First-principles data

clean copper (111) surface, reaction Ru(tmm)(CO)3 → Ru(CO)3* + tmm* (Ru(tmm)(CO)3 = tricarbonyl(trimethylenemethane)ruthenium) at a full inhibitor layer of CF3COOH (bound by CF3COOH → C2O2F3* + ½ H2; 6.1 per nm²), simulation cell cross-section 1.48 nm² by optB88-vdW//r2SCAN+rVV10 (remark: not checked against measurements; a surface atom is drawn up, over an unknown barrier; from a constrained structure, not a true saddle) -> energy of the transition state with respect to the separated reactants 2.67 eV, activation barrier relative to the adsorbed state 3.11 eV, increase in TS energy caused by the inhibitor, relative to the uninhibited surface, each at its best site 2.77 eV
a-Al2O3 with an OH site density of 7.2 sites/nm², reaction [C4H12NSi]* + Mo(PhEt)2 → [C4H12NSi]Mo(PhEt)* + PhEt (Mo(PhEt)2 = bis(ethylbenzene)molybdenum) at a full inhibitor layer of bis(dimethylamino)dimethylsilane (bound by SiMe2(NMe2)2 + H* → SiC4H12N* + C2H7N; 1.8 per nm²), simulation cell cross-section 1.11 nm² by optB88-vdW//r2SCAN+rVV10 (remark: not checked against measurements; from a constrained structure, not a true saddle; one patch of a glass that a learned potential made; the slab has a lower form) -> energy of the transition state with respect to the separated reactants 1.01 eV
clean tungsten (110) surface, reaction Mo(cht)(CO)3 → Mo(cht)(CO)2* + CO* (Mo(cht)(CO)3 = tricarbonyl(cycloheptatriene)molybdenum) at a full inhibitor layer of acetic acid (bound by AcOH → C2H3O2* + ½ H2; 7.4 per nm²), simulation cell cross-section 1.48 nm² by optB88-vdW//r2SCAN+rVV10 (remark: not checked against measurements; from a constrained structure, not a true saddle) -> energy of the transition state with respect to the separated reactants 5.83 eV, activation barrier relative to the adsorbed state 6.61 eV, increase in TS energy caused by the inhibitor, relative to the uninhibited surface, each at its best site 10.65 eV
a-SiO2 with an OH site density of 4.1 sites/nm², reaction [C4H7O2]* + Mo(CO)6 → [C4H7O2]Mo(CO)5* + CO at a full inhibitor layer of butanoic acid (bound by nPrCOOH + OH* → C4H7O2* + H2O; 3.4 per nm²), simulation cell cross-section 1.45 nm² by ωB97M-V//r2SCAN+rVV10 (remark: not checked against measurements; an unconfirmed saddle; one patch of a glass that a learned potential made; the slab has a lower form) -> energy of the transition state with respect to the separated reactants 0.33 eV, activation barrier relative to the adsorbed state 0.92 eV
amorphous Si3N4 with 4.3×10¹⁴ cm⁻² NH2 and 4.3×10¹⁴ cm⁻² NH, reaction Mo(CO)6 → Mo(CO)5* + CO at a full inhibitor layer of 1,2,4-triazole (bound by triazole + NH2* → C2H2N3* + NH3; 3.4 per nm²), less one molecule per cell,, simulation cell cross-section 1.16 nm² by rev-vdW-DF2//r2SCAN+rVV10 (remark: not checked against measurements; its edge-sharing tetrahedra may be unusually reactive; one patch of a glass that a learned potential made; the slab has a lower form) -> energy of the transition state with respect to the separated reactants 1.05 eV, activation barrier relative to the adsorbed state 1.65 eV, increase in TS energy caused by the inhibitor, relative to the uninhibited surface, each at its best site 0.38 eV, reaction energy with the products still adsorbed, referenced to the separated reactants 0.40 eV, energy of the separated products relative to the separated reactants 0.49 eV
bare Ru(0001), reaction RuCp2 → C10H9Ru* + H* (by C-H scission; RuCp2 = bis(cyclopentadienyl)ruthenium) at a full inhibitor layer of aniline (bound by aniline → C6H6N* + ½ H2; 1.9 per nm²), 1.57 nm² cell by r2SCAN+rVV10 (remark: not checked against measurements) -> energy of the transition state with respect to the separated reactants -0.51 eV, activation barrier relative to the adsorbed state 0.42 eV, increase in TS energy caused by the inhibitor, relative to the uninhibited surface, each at its best site 1.57 eV, reaction energy with the products still adsorbed, referenced to the separated reactants -1.33 eV
clean molybdenum (110) surface, reaction MoO2Cl2 → MoOCl2* + O* at a full inhibitor layer of butanal (bound by butanal → C4H7O* + ½ H2; 5.9 per nm²), less one molecule per cell,, simulation cell cross-section 1.54 nm² by optB88-vdW//r2SCAN+rVV10 (remark: not checked against measurements; a higher saddle may lie on the way; the inhibitors move aside, over an unknown barrier) -> energy of the transition state with respect to the separated reactants -2.20 eV, increase in TS energy caused by the inhibitor, relative to the uninhibited surface, each at its best site 2.43 eV
a-HfO2 with an OH site density of 6.7 sites/nm², reaction MoCl5 → MoCl4* + Cl* at a full inhibitor layer of acetic acid (bound by AcOH + OH* → C2H3O2* + H2O; 6.7 per nm²), less one molecule per cell,, simulation cell cross-section 1.19 nm² by HSE06-D3(BJ)//r2SCAN+rVV10 (remark: not checked against measurements; a higher saddle may lie on the way; an unconfirmed saddle; one patch of a glass that a learned potential made) -> energy of the transition state with respect to the separated reactants 2.27 eV, activation barrier relative to the adsorbed state 3.78 eV, increase in TS energy caused by the inhibitor, relative to the uninhibited surface, each at its best site 5.16 eV